compound; case; functional; remark; E_HOMO − E_vac of the slab after the reaction step with any gaseous product removed [eV]; slab LUMO energy relative to vacuum after the reaction step (any gaseous product removed) [eV]; post-step minus pre-step surface dipole moment per cell (outward positive, any released gas excluded) [e Å]
α-cristobalite SiO₂(101) at a hydroxyl coverage of 4.9 nm⁻² (one OH per silanol Si); "reaction Al-O-H* + ZrCl4 → Al-O-ZrCl3* + HCl (next cycle's ligand exchange; following O-H* + AlMe3 → O-AlMe2* + CH4 and then O-AlMe2* + H2O → O-AlMe(OH)* + CH4 and then O-AlMe(OH)* + H2O → O-Al(OH)2* + CH4; the grafted Al is bonded to one O and one OH of the surface), cell area 1.63 nm²"; r2SCAN+rVV10; the starting surface has a lower form; -8.20; -3.35; -0.51